First-principles data

Calculations on SiI2OCH(CH2N(CH3)2)(CH3) on NiSi(010) with an Ni/Si-terminated surface, indexed with b < a < c with r²SCAN+rVV10//rev-vdW-DF2 (remark: the same calculation in rev-vdW-DF2 missed its lab check; the surface itself rearranges) yield a formation energy (against CH4(g), NH3(g), H2O(g), SiH4(g), HI(g) and H2(g)) of -0.15 eV.

Calculations on interstitial O in amorphous In-Ga-Zn oxide (In:Ga:Zn = 2:1:1) (at a site where it rests at charge 0 as a peroxide ion, with O bonded to Ga at 2.05 Å, In at 2.49 Å, In at 2.60 Å, and O bonded to In at 2.15 Å, In at 2.21 Å, Fermi level at the conduction band minimum, against ½O2) with HISS (remark: a learned potential made the glass; not checked against measurements, and a related check on crystals missed; a single hole may be bound too weakly; one site in one model; a lower form of another sort isn't counted) yield a charged-state formation energy (q = -1) of 0.53 eV.

Calculations on near-interfacial Zn_i defect in an a-Al2O3/a-InGa3Zn2O8 stack (4.7 Å into the amorphous InGa3Zn2O8 from interface 2, bonded to 5 O at charge +2, Fermi level at the VBM of amorphous InGa3Zn2O8, against hcp Zn) with HSE06 (remark: one site in one model; includes a wider rearrangement of the stack; the defect moves or rebonds away from this site; not converged with the cell's size; a hybrid's energy for a metal is a doubtful reference; not checked against measurements) yield a ΔH_f (q = +2) of -5.63 eV.

With HISS, we obtain for V_O near the a-ZrO2/a-SiO2 interface (5.6 Å into the amorphous SiO2 from interface 2, at a site bonded to 2 Si, Fermi level at the VBM of amorphous ZrO2, against O2 molecules) (remark: one site in one model; not checked against measurements) a ΔH_f (q = 0) of 5.26 eV.

With RPBE//rev-vdW-DF2, we obtain for SiH3SiH2 adsorption on the Ru/Si-terminated CsCl-type RuSi(110) surface bearing 14.4 F per nm² (0.97 nm² cell) (remark: the same calculation in rev-vdW-DF2 missed its lab check on clean surfaces; the surface itself rearranges; the layer rearranges into a lower form than its reference; an adsorbed state may be short-lived; the search may have missed a lower arrangement of the layer; may include a further rebuilding of the surface; the layer is metastable) a formation energy referenced to gas-phase SiH4 and H2 of 1.60 eV.

Calculations on atomic Si adsorbed on Si-terminated NiSi2(111) precovered with 15.6 Si per nm² (1.15 nm² cell) with RPBE//rev-vdW-DF2 (remark: the same calculation in rev-vdW-DF2 missed its lab check on clean surfaces; the surface itself rearranges) yield a formation energy referenced to gas-phase SiH4 and H2 of 0.96 eV and a change in adsorption energy relative to the clean surface (positive = weaker binding) of 0.94 eV.

Calculations on CH3CNC(CH2)CH2 adsorbed on CoSi2(110) exposing both Co and Si atoms with RPBE//rev-vdW-DF2 (remark: the same calculation in rev-vdW-DF2 missed its lab check; the surface itself rearranges) yield a ΔE_form with CH4, NH3 and H2 gases as the energy reference of 6.65 eV.

With HISS, we obtain for an In-vacancy defect near the Al2O3–In0.5Ga0.5As(001) (cation-terminated) interface (0.3 Å into the In0.5Ga0.5As from interface 2, the lower cation-terminated (001) face of In0.5Ga0.5As against Al2O3, at a site bonded to 2 As + 3 O, Fermi level at the VBM of In0.5Ga0.5As, against tetragonal In) (remark: one site in one model; includes a wider rearrangement of the stack; not converged with the cell's size; a hybrid's energy for a metal is a doubtful reference; not checked against measurements) a ΔH_f (q = 0) of 3.27 eV and a ΔH_f (q = -1) of 3.32 eV.

Calculations on oxygen interstitial (O_i) in amorphous InGaZnO4 (at a site where it rests at charge 0 as a peroxide ion, with O bonded to Ga at 2.00 Å, Zn at 2.28 Å, and O bonded to Ga at 1.93 Å, Zn at 2.14 Å, In at 2.43 Å, Fermi level at the conduction band minimum, against ½O2) with r2SCAN (remark: a learned potential made the glass; not checked against measurements, and a related check on crystals missed; one site in one model) yield a charged-state formation energy (q = -2) of -1.11 eV.

Calculations on OH adsorbed on Ir(111) precovered with 1.9 (Cp) per nm² (1.61 nm² cell) with optB88-vdW//rev-vdW-DF2 (remark: the same calculation in rev-vdW-DF2 missed its lab check on clean surfaces; the layer has a lower arrangement that the search missed) yield a formation energy referenced to gas-phase H2O and H2 of 0.06 eV.

Calculations on interstitial H near the interface of amorphous SiO2 on monolayer MoS2 (0.4 Å into the monolayer MoS2 from interface 2, bonded to 1 O at charge +1, bonded to 1 S at charge -1, Fermi level at the VBM of monolayer MoS2, against H2 molecules) with HSE06+D3(BJ) (remark: one site in one model; not converged with the cell's size; not checked against measurements) yield a ΔH_f (q = -1) of 3.24 eV.

Calculations on acac adsorbed on Al/Cu-terminated η2-CuAl(001) (axes b < c < a) (acac: acetylacetonate) with r²SCAN+rVV10//rev-vdW-DF2 (remark: the same calculation in rev-vdW-DF2 missed its lab check) yield a ΔE_form with CH4, H2O and H2 gases as the energy reference of 3.45 eV.